Task: estimate the PBEsol+U result for the Zn_Bi^{0} defect (site 1 of 2) in Bi2MnO6Zn (R3) (30-atom host supercell).
Answer: total spin moment per cell 8 μ_B and largest atomic spin magnetic moment 3.079 μ_B

Q: What does PET-OMAD-S (machine-learned potential) give for RhSn4 (Ccce)?
A: The bulk modulus K is 72 GPa.